* lithium gallium telluride (R3m): PET-OMat-S (machine-learned potential) K$_{0}$ 24 GPa